| Formula | Space group | Case | Functional | Lowest formation energy of an AB + BA antisite defect pair [eV] |
|---|---|---|---|---|
| orthorhombic thallium neodymium telluride (TlNd3Te2) | Pnma, no. 62 | - | r²SCAN | 0.26 |
| orthorhombic MnFeAl4 intermetallic | Cmmm, no. 65 | elements: metals | r²SCAN | -0.47 |
| tetragonal AgAl3As2Te2 | P-4m2, no. 115 | - | r2SCAN+rVV10 | 0.95 |
| Ni2Rh13 | P-1 | - | r²SCAN | 0.00 |